Calculated properties

crystal	space group	theory	result
Li₂MnHfS₄	P2/m	r2SCAN	electron mass (along b) 0.25 m_e; electron mass (along [101]) 0.66 m_e; electron mass (along [10−1]) 11 m_e
SrNi(SO4)2	R-3	r2SCAN+U	electron mass (in the ab plane) 38 m_e
Ti₃Pt₄Bi₂Sb₂	I-42m	r2SCAN	electron mass (in the ab plane) 0.47 m_e; electron mass (along c) 1.1 m_e
Li2TlRhF6	C2/c	r2SCAN	electron mass (at 11° from [10−1]) 1.8 m_e; electron mass (along b) 2.7 m_e; electron mass (at 25° from c) 5.6 m_e
LiLaIn₂Cl₆	C2/m	r2SCAN+rVV10	electron mass (at 8° from the normal to the bc plane) 0.38 m_e; electron mass (along b) 0.69 m_e; electron mass (at 8° from c) 0.91 m_e
C₉H₉F₃N₂O₃S	P2₁	r2SCAN+rVV10	electron mass (along a) 20 m_e
Na4AlCr3O8	R-3m	r2SCAN+U	electron mass (in the ab plane) 1.4 m_e; electron mass (along c) 3.8 m_e
C₄H₁₄F₅InN₂	Ibam	r2SCAN+rVV10	electron mass (along c) 0.73 m_e; electron mass (along b) 1.6 m_e; electron mass (along a) 3.5 m_e
TiWO4	Cmmm	r2SCAN+U	electron mass (along a) 0.59 m_e; electron mass (along c) 0.98 m_e; electron mass (along b) 7.0 m_e
BaNi2S4	P21/m	r2SCAN	electron mass (at 6° from the normal to the bc plane) 0.79 m_e; electron mass (at 6° from c) 1.8 m_e; electron mass (along b) 3.9 m_e
In₂SnS₅	P1	r2SCAN+rVV10	electron mass (at 22° from [1−11]) 0.25 m_e; electron mass (at 21° from [11−1]) 0.27 m_e; electron mass (at 19° from [1−1−1]) 0.42 m_e
Gd₂Mo₃O₁₂	Pba2	r2SCAN	electron mass (along c) 2.3 m_e; electron mass (along b) 3.8 m_e; electron mass (along a) 3.8 m_e
BaPtIrO6	P312	r2SCAN	electron mass (in the ab plane) 5.0 m_e
Cs₂CaBr₄	I4/mmm	r2SCAN+rVV10	electron mass (in the ab plane) 0.38 m_e; electron mass (along c) 0.42 m_e
C₂₀H₁₅OPS₂	P-1	r2SCAN+rVV10	electron mass (at 17° from [110]) 2.4 m_e; electron mass (along [1−10]) 4.1 m_e
KAsP2S6	P21	r2SCAN+rVV10	electron mass (along b) 1.0 m_e; electron mass (normal to the bc plane) 4.4 m_e; electron mass (along c) 35 m_e
BaAuSbTe₃	P2₁/m	r2SCAN+rVV10	electron mass (along b) 0.12 m_e; electron mass (at 5° from the normal to the bc plane) 0.44 m_e; electron mass (at 5° from c) 2.8 m_e
Sr₃CaNp₂N₆	C2/m	r2SCAN	electron mass (at 4° from the normal to the ab plane) 0.57 m_e; electron mass (along b) 0.69 m_e; electron mass (at 4° from a) 1.6 m_e
AuAlS2	Cc	r2SCAN	electron mass (at 2° from c) 0.25 m_e; electron mass (at 2° from the normal to the bc plane) 0.40 m_e; electron mass (along b) 0.82 m_e
Sr₄Nb₂O₉	P6₃/m	r2SCAN	electron mass (in the ab plane) 3.0 m_e; electron mass (along c) 4.4 m_e
Tb₂GeBr₂	P-3m1	r2SCAN+rVV10	electron mass (in the ab plane) 0.21 m_e; electron mass (along c) 1.1 m_e
MnOsSb2O6	P21/c	r2SCAN+U	electron mass (along b) 1.6 m_e; electron mass (normal to the bc plane) 2.2 m_e; electron mass (along c) 4.4 m_e
LiTl₂CrCl₆	P-3m1	r2SCAN+U+rVV10	electron mass (in the ab plane) 2.4 m_e
C₉H₁₆N₂O₇S	P2₁	r2SCAN+rVV10	electron mass (along a) 4.3 m_e; electron mass (along b) 12 m_e